Relaxed structures from a DFT study of Ni at the (11-24)[1-100] symmetric tilt grain boundary in hcp Ru

They can include metastable forms and reference structures, such as a clean host or a free molecule. Learned potentials proposed many of the starting structures, and made any amorphous part.

A slab (Ru120, net moment 3.2 μB), relaxed in r2SCAN with the first 20 atoms held:
120
Lattice="4.6836 -6.8859 0 4.6836 6.8859 0 0 0 37.31" pbc="T T F"
Ru 4.282 -0.715 16.455
Ru 2.748 2.728 16.455
Ru 7.431 2.728 16.455
Ru 4.282 6.171 16.455
Ru 5.079 -5.176 17.073
Ru 1.951 -1.733 17.073
Ru 6.635 -1.733 17.073
Ru 5.079 1.71 17.073
Ru 4.288 -2.728 18.237
Ru 2.741 0.715 18.237
Ru 7.425 0.715 18.237
Ru 4.289 4.158 18.237
Ru 5.077 -5.18 19.399
Ru 1.953 -1.737 19.399
Ru 6.638 -1.737 19.399
Ru 5.076 1.706 19.399
Ru 4.279 -0.718 20.015
Ru 2.751 2.725 20.015
Ru 7.434 2.725 20.015
Ru 4.279 6.168 20.015
Ru 2.737 1.694 6.521
Ru 7.444 1.72 6.529
Ru 4.302 5.191 6.501
Ru 5.078 -6.186 7.234
Ru 1.931 -2.82 7.279
Ru 6.687 -2.774 7.329
Ru 5.042 0.733 7.276
Ru 4.322 -3.804 8.005
Ru 2.744 -0.37 8.029
Ru 7.388 -0.368 8
Ru 4.302 3.096 7.98
Ru 5.049 -1.421 8.808
Ru 1.946 1.997 8.881
Ru 6.616 1.988 8.884
Ru 5.085 5.464 8.872
Ru 4.295 -5.933 9.683
Ru 2.743 -2.511 9.689
Ru 7.426 -2.516 9.716
Ru 4.294 0.928 9.698
Ru 5.076 -3.569 10.534
Ru 1.963 -0.135 10.541
Ru 6.632 -0.138 10.54
Ru 5.066 3.323 10.543
Ru 4.297 -1.187 11.354
Ru 2.736 2.248 11.378
Ru 7.418 2.243 11.367
Ru 4.296 5.704 11.371
Ru 5.084 -5.686 12.213
Ru 1.948 -2.251 12.211
Ru 6.626 -2.247 12.22
Ru 5.087 1.198 12.219
Ru 4.299 -3.31 13.049
Ru 2.73 0.122 13.045
Ru 7.411 0.131 13.053
Ru 4.301 3.57 13.05
Ru 5.074 -0.923 13.897
Ru 1.956 2.521 13.901
Ru 6.638 2.521 13.903
Ru 5.078 5.965 13.898
Ru 4.259 -5.43 14.676
Ru 2.77 -1.987 14.675
Ru 7.455 -1.986 14.681
Ru 4.259 1.459 14.678
Ru 5.048 -3.055 15.613
Ru 1.984 0.388 15.611
Ru 6.666 0.386 15.611
Ru 5.048 3.832 15.616
Ru 5.046 -3.054 20.855
Ru 1.985 0.389 20.855
Ru 6.668 0.389 20.855
Ru 5.046 3.831 20.857
Ru 4.258 -5.438 21.796
Ru 2.772 -1.993 21.794
Ru 7.454 -1.995 21.796
Ru 4.26 1.448 21.796
Ru 5.076 -0.932 22.576
Ru 1.955 2.511 22.576
Ru 6.641 2.508 22.582
Ru 5.077 5.953 22.574
Ru 4.302 -3.32 23.431
Ru 2.727 0.125 23.425
Ru 7.41 0.122 23.43
Ru 4.304 3.569 23.427
Ru 5.084 -5.683 24.245
Ru 1.948 -2.242 24.246
Ru 6.63 -2.24 24.242
Ru 5.082 1.205 24.246
Ru 4.293 -1.2 25.108
Ru 2.735 2.244 25.104
Ru 7.419 2.247 25.112
Ru 4.295 5.697 25.103
Ru 5.076 -3.581 25.938
Ru 1.951 -0.138 25.94
Ru 6.638 -0.138 25.94
Ru 5.079 3.309 25.939
Ru 4.303 -5.96 26.776
Ru 2.731 -2.517 26.779
Ru 7.418 -2.521 26.766
Ru 4.295 0.936 26.769
Ru 5.068 -1.434 27.597
Ru 1.957 1.999 27.592
Ru 6.63 1.993 27.617
Ru 5.085 5.441 27.602
Ru 2.741 -0.397 28.445
Ru 4.29 -3.828 28.453
Ru 7.432 -0.383 28.456
Ru 4.288 3.044 28.453
Ru 5.054 -6.196 29.319
Ru 1.977 -2.762 29.332
Ru 6.615 -2.761 29.264
Ru 5.043 0.695 29.317
Ru 4.308 -1.699 30.045
Ru 7.411 1.733 30.075
Ru 2.733 1.788 30.125
Ru 4.322 5.186 30.112
Ru 5.1 -4.105 30.831
Ru 6.655 -0.662 30.832
Ru 1.956 -0.649 30.816
Ru 5.029 2.795 30.83
Ru 2.764 3.847 31.613

A slab (NiRu119, net moment 6.1 μB), relaxed in r2SCAN with the first 20 atoms held:
120
Lattice="4.6836 -6.8859 0 4.6836 6.8859 0 0 0 37.31" pbc="T T F"
Ru 4.282 -0.715 16.455
Ru 2.748 2.728 16.455
Ru 7.431 2.728 16.455
Ru 4.282 6.171 16.455
Ru 5.079 -5.176 17.073
Ru 1.951 -1.733 17.073
Ru 6.635 -1.733 17.073
Ru 5.079 1.71 17.073
Ru 4.288 -2.728 18.237
Ru 2.741 0.715 18.237
Ru 7.425 0.715 18.237
Ru 4.289 4.158 18.237
Ru 5.077 -5.18 19.399
Ru 1.953 -1.737 19.399
Ru 6.638 -1.737 19.399
Ru 5.076 1.706 19.399
Ru 4.279 -0.718 20.015
Ru 2.751 2.725 20.015
Ru 7.434 2.725 20.015
Ru 4.279 6.168 20.015
Ru 2.748 1.716 6.498
Ru 7.434 1.724 6.508
Ru 4.293 5.173 6.493
Ni 4.247 -1.726 6.597
Ru 5.063 -6.201 7.258
Ru 1.963 -2.778 7.274
Ru 6.665 -2.768 7.292
Ru 5.051 0.69 7.268
Ru 4.33 -3.809 7.984
Ru 2.719 -0.356 7.996
Ru 7.399 -0.364 7.987
Ru 4.312 3.082 7.977
Ru 5.08 -1.421 8.863
Ru 1.943 2.004 8.868
Ru 6.623 1.999 8.87
Ru 5.084 5.452 8.865
Ru 4.295 -5.946 9.693
Ru 2.74 -2.511 9.699
Ru 7.424 -2.512 9.704
Ru 4.293 0.933 9.693
Ru 5.074 -3.574 10.536
Ru 1.957 -0.134 10.546
Ru 6.642 -0.134 10.543
Ru 5.071 3.315 10.542
Ru 4.295 -1.192 11.366
Ru 2.735 2.248 11.368
Ru 7.417 2.248 11.362
Ru 4.296 5.697 11.367
Ru 5.086 -5.69 12.215
Ru 1.946 -2.248 12.214
Ru 6.627 -2.249 12.218
Ru 5.085 1.195 12.215
Ru 4.301 -3.311 13.051
Ru 2.729 0.129 13.051
Ru 7.412 0.13 13.052
Ru 4.301 3.572 13.05
Ru 5.075 -0.923 13.898
Ru 1.956 2.522 13.901
Ru 6.639 2.52 13.899
Ru 5.076 5.964 13.899
Ru 4.258 -5.43 14.677
Ru 2.77 -1.987 14.676
Ru 7.455 -1.987 14.678
Ru 4.26 1.458 14.677
Ru 5.048 -3.056 15.612
Ru 1.983 0.387 15.612
Ru 6.666 0.387 15.612
Ru 5.049 3.831 15.614
Ru 5.046 -3.054 20.855
Ru 1.984 0.389 20.855
Ru 6.668 0.389 20.855
Ru 5.046 3.832 20.855
Ru 4.259 -5.436 21.796
Ru 2.771 -1.994 21.796
Ru 7.455 -1.993 21.796
Ru 4.259 1.45 21.796
Ru 5.075 -0.932 22.577
Ru 1.956 2.512 22.577
Ru 6.639 2.512 22.577
Ru 5.075 5.954 22.577
Ru 4.304 -3.316 23.426
Ru 2.726 0.127 23.426
Ru 7.41 0.127 23.426
Ru 4.304 3.57 23.427
Ru 5.083 -5.682 24.243
Ru 1.946 -2.239 24.243
Ru 6.63 -2.239 24.243
Ru 5.083 1.204 24.243
Ru 4.294 -1.197 25.111
Ru 2.736 2.245 25.111
Ru 7.42 2.245 25.111
Ru 4.294 5.689 25.111
Ru 5.077 -3.579 25.938
Ru 1.952 -0.135 25.939
Ru 6.636 -0.135 25.939
Ru 5.077 3.307 25.938
Ru 4.3 -5.954 26.77
Ru 2.729 -2.512 26.77
Ru 7.413 -2.512 26.77
Ru 4.3 0.931 26.77
Ru 5.08 -1.441 27.603
Ru 1.95 2.002 27.603
Ru 6.633 2.002 27.603
Ru 5.08 5.445 27.603
Ru 4.287 -3.831 28.452
Ru 2.742 -0.388 28.452
Ru 7.426 -0.388 28.452
Ru 4.287 3.055 28.452
Ru 5.058 -6.191 29.32
Ru 1.971 -2.747 29.32
Ru 6.654 -2.747 29.32
Ru 5.058 0.695 29.32
Ru 4.312 -1.701 30.048
Ru 2.717 1.742 30.047
Ru 7.4 1.742 30.047
Ru 4.312 5.185 30.048
Ru 5.082 -4.107 30.817
Ru 1.948 -0.663 30.817
Ru 6.631 -0.663 30.817
Ru 5.082 2.779 30.817

A slab (NiRu119, net moment 9.2 μB), relaxed in r2SCAN with the first 20 atoms held:
120
Lattice="4.6836 -6.8859 0 4.6836 6.8859 0 0 0 37.31" pbc="T T F"
Ru 4.282 -0.715 16.455
Ru 2.748 2.728 16.455
Ru 7.431 2.728 16.455
Ru 4.282 6.171 16.455
Ru 5.079 -5.176 17.073
Ru 1.951 -1.733 17.073
Ru 6.635 -1.733 17.073
Ru 5.079 1.71 17.073
Ru 4.288 -2.728 18.237
Ru 2.741 0.715 18.237
Ru 7.425 0.715 18.237
Ru 4.289 4.158 18.237
Ru 5.077 -5.18 19.399
Ru 1.953 -1.737 19.399
Ru 6.638 -1.737 19.399
Ru 5.076 1.706 19.399
Ru 4.279 -0.718 20.015
Ru 2.751 2.725 20.015
Ru 7.434 2.725 20.015
Ru 4.279 6.168 20.015
Ru 4.287 -1.722 6.493
Ru 2.743 1.72 6.493
Ru 7.427 1.72 6.493
Ru 4.287 5.164 6.493
Ru 5.059 -6.205 7.266
Ru 1.97 -2.763 7.265
Ru 6.654 -2.763 7.265
Ru 5.059 0.68 7.266
Ru 4.314 -3.807 7.983
Ru 2.715 -0.365 7.982
Ru 7.399 -0.365 7.981
Ru 4.314 3.079 7.983
Ru 5.087 -1.439 8.863
Ru 1.944 2.005 8.863
Ru 6.628 2.005 8.863
Ru 5.087 5.447 8.863
Ru 4.294 -5.95 9.701
Ru 2.736 -2.507 9.701
Ru 7.42 -2.507 9.701
Ru 4.294 0.936 9.701
Ru 5.073 -3.573 10.541
Ru 1.957 -0.13 10.541
Ru 6.641 -0.13 10.541
Ru 5.073 3.313 10.541
Ru 4.295 -1.191 11.364
Ru 2.735 2.251 11.364
Ru 7.418 2.251 11.364
Ru 4.295 5.695 11.364
Ru 5.086 -5.691 12.215
Ru 1.944 -2.248 12.215
Ru 6.627 -2.248 12.215
Ru 5.086 1.195 12.215
Ru 4.302 -3.311 13.053
Ru 2.728 0.132 13.053
Ru 7.412 0.132 13.053
Ru 4.301 3.574 13.053
Ru 5.075 -0.923 13.898
Ru 1.955 2.52 13.898
Ru 6.639 2.52 13.898
Ru 5.075 5.963 13.898
Ru 4.259 -5.429 14.676
Ru 2.771 -1.986 14.677
Ru 7.454 -1.987 14.677
Ru 4.259 1.457 14.676
Ru 5.048 -3.056 15.612
Ru 1.982 0.387 15.612
Ru 6.666 0.386 15.612
Ru 5.048 3.83 15.612
Ru 5.046 -3.054 20.856
Ru 1.984 0.389 20.855
Ru 6.667 0.39 20.853
Ru 5.047 3.832 20.857
Ru 4.259 -5.435 21.793
Ru 2.772 -1.993 21.795
Ru 7.455 -1.991 21.794
Ru 4.26 1.45 21.796
Ru 5.076 -0.931 22.574
Ru 1.956 2.511 22.577
Ru 6.639 2.513 22.577
Ru 5.075 5.955 22.575
Ru 4.304 -3.316 23.425
Ru 2.727 0.126 23.425
Ru 7.412 0.124 23.429
Ru 4.304 3.566 23.431
Ru 5.083 -5.683 24.244
Ru 1.949 -2.241 24.246
Ru 6.631 -2.239 24.242
Ru 5.084 1.202 24.245
Ru 4.296 -1.2 25.112
Ru 2.736 2.247 25.104
Ru 7.42 2.245 25.108
Ru 4.296 5.688 25.11
Ru 5.076 -3.581 25.935
Ru 1.952 -0.136 25.936
Ru 6.641 -0.135 25.941
Ru 5.08 3.308 25.943
Ru 4.299 -5.958 26.773
Ru 2.73 -2.503 26.781
Ru 7.417 -2.512 26.772
Ru 4.298 0.929 26.767
Ru 5.087 -1.444 27.604
Ru 1.959 2.017 27.579
Ru 6.635 2.005 27.607
Ru 5.085 5.44 27.605
Ru 4.297 -3.831 28.441
Ru 2.753 -0.393 28.436
Ru 7.426 -0.377 28.459
Ru 4.266 3.055 28.454
Ru 5.07 -6.194 29.324
Ru 6.669 -2.753 29.303
Ru 1.979 -2.747 29.343
Ru 5.045 0.699 29.315
Ru 4.325 -1.692 30.034
Ni 2.716 1.725 30.004
Ru 7.411 1.746 30.046
Ru 4.312 5.189 30.041
Ru 5.136 -4.118 30.789
Ru 6.633 -0.655 30.822
Ru 1.963 -0.637 30.796
Ru 5.087 2.762 30.801

A slab (NiRu119, net moment 0.4 μB), relaxed in r2SCAN with the first 20 atoms held:
120
Lattice="4.6836 -6.8859 0 4.6836 6.8859 0 0 0 37.31" pbc="T T F"
Ru 4.282 -0.715 16.455
Ru 2.748 2.728 16.455
Ru 7.431 2.728 16.455
Ru 4.282 6.171 16.455
Ru 5.079 -5.176 17.073
Ru 1.951 -1.733 17.073
Ru 6.635 -1.733 17.073
Ru 5.079 1.71 17.073
Ru 4.288 -2.728 18.237
Ru 2.741 0.715 18.237
Ru 7.425 0.715 18.237
Ru 4.289 4.158 18.237
Ru 5.077 -5.18 19.399
Ru 1.953 -1.737 19.399
Ru 6.638 -1.737 19.399
Ru 5.076 1.706 19.399
Ru 4.279 -0.718 20.015
Ru 2.751 2.725 20.015
Ru 7.434 2.725 20.015
Ru 4.279 6.168 20.015
Ru 2.734 1.694 6.519
Ru 7.444 1.719 6.529
Ru 4.3 5.192 6.5
Ru 5.078 -6.186 7.231
Ru 1.931 -2.82 7.278
Ru 6.688 -2.774 7.329
Ru 5.042 0.734 7.276
Ru 4.322 -3.805 8.005
Ru 2.744 -0.372 8.031
Ru 7.387 -0.368 8.002
Ru 4.301 3.097 7.985
Ru 5.05 -1.421 8.807
Ru 1.947 1.997 8.88
Ru 6.616 1.988 8.884
Ru 5.085 5.463 8.871
Ru 4.295 -5.933 9.683
Ru 2.743 -2.511 9.689
Ru 7.426 -2.515 9.716
Ru 4.294 0.928 9.698
Ru 5.077 -3.569 10.534
Ru 1.963 -0.136 10.541
Ru 6.632 -0.138 10.541
Ru 5.066 3.323 10.544
Ru 4.297 -1.187 11.354
Ru 2.736 2.249 11.379
Ru 7.418 2.243 11.367
Ru 4.296 5.705 11.371
Ru 5.084 -5.686 12.213
Ru 1.948 -2.251 12.211
Ru 6.627 -2.247 12.22
Ru 5.087 1.198 12.219
Ru 4.299 -3.31 13.049
Ru 2.73 0.122 13.045
Ru 7.411 0.131 13.053
Ru 4.301 3.57 13.051
Ru 5.074 -0.923 13.897
Ru 1.955 2.521 13.9
Ru 6.638 2.521 13.903
Ru 5.078 5.966 13.898
Ru 4.259 -5.43 14.677
Ru 2.77 -1.987 14.675
Ru 7.455 -1.986 14.681
Ru 4.259 1.459 14.678
Ru 5.048 -3.055 15.613
Ru 1.984 0.388 15.611
Ru 6.666 0.386 15.611
Ru 5.049 3.832 15.616
Ru 5.046 -3.054 20.855
Ru 1.984 0.389 20.854
Ru 6.668 0.389 20.855
Ru 5.046 3.831 20.856
Ru 4.259 -5.437 21.797
Ru 2.771 -1.994 21.796
Ru 7.455 -1.994 21.796
Ru 4.26 1.448 21.797
Ru 5.075 -0.932 22.575
Ru 1.956 2.511 22.576
Ru 6.64 2.51 22.579
Ru 5.077 5.953 22.575
Ru 4.304 -3.319 23.429
Ru 2.727 0.125 23.426
Ru 7.41 0.125 23.429
Ru 4.304 3.57 23.426
Ru 5.083 -5.682 24.244
Ru 1.948 -2.24 24.244
Ru 6.63 -2.239 24.242
Ru 5.083 1.204 24.246
Ru 4.293 -1.199 25.109
Ru 2.735 2.243 25.108
Ru 7.42 2.246 25.113
Ru 4.296 5.694 25.107
Ru 5.076 -3.58 25.938
Ru 1.952 -0.136 25.94
Ru 6.638 -0.137 25.94
Ru 5.08 3.309 25.937
Ru 4.302 -5.961 26.777
Ru 2.73 -2.516 26.776
Ru 7.417 -2.52 26.762
Ru 4.299 0.936 26.773
Ru 5.068 -1.438 27.596
Ru 1.954 1.999 27.598
Ru 6.631 1.995 27.615
Ru 5.086 5.438 27.6
Ru 4.288 3.046 28.443
Ru 4.285 -3.832 28.456
Ru 2.74 -0.391 28.457
Ru 7.428 -0.385 28.463
Ru 5.059 -6.19 29.317
Ru 1.977 -2.759 29.33
Ru 6.625 -2.745 29.26
Ru 5.057 0.696 29.322
Ru 4.312 -1.698 30.048
Ru 7.405 1.733 30.067
Ru 2.719 1.757 30.086
Ru 4.311 5.207 30.098
Ru 5.109 -4.086 30.829
Ru 1.947 -0.667 30.822
Ru 6.661 -0.689 30.836
Ru 5.032 2.804 30.813
Ni 2.794 3.813 31.505
